Computed values

| Compound | Symmetry | System | Functional | Result |
|---|---|---|---|---|
| RhNiAs | #62 | - | r2SCAN meta-GGA | rigidity modulus 53 GPa; Young modulus 146 GPa |
| Sn5Ac | #191 | - | r2SCAN meta-GGA | net spin moment 0.00 μ_B/atom |
| CuNdS2 | #14 | - | r2SCAN, averaged at 300 K, over all directions | average effective mass of holes 0.72 m₀ |
| Zr3O | #155 | (11-26) face | r2SCAN meta-GGA | adsorption energy E_ads of F at the r2SCAN level -3.289 eV |
| Lu3SbO7 | Cmcm | - | r2SCAN meta-GGA | calculated band gap 3.43 eV |
| Zn2CdMgTe4 | #121 | - | r2SCAN meta-GGA | r2SCAN electronic dielectric constant 6.91 |
| BiIn2Te | #164 | - | r2SCAN+rVV10 | theoretical density 6.32 g/cm3; signed distance to the hull of all other phases (positive above) 57 meV/atom; cohesion energy 2.77 eV/atom; density of states at the Fermi energy 0.02 per eV per atom |
| TiRa4As4 | #218 | - | r2SCAN+rVV10 | E_f -1.24 eV/atom |